DFT results

With evGW0@PBEsol, we obtain for a neutral Na-on-Ag antisite in NaAgF2 [P63/mmc] (32-atom cell) a calculated widest gap near the Fermi level of 4.497 eV and a calculated gap between filled and empty levels of 4.497 eV.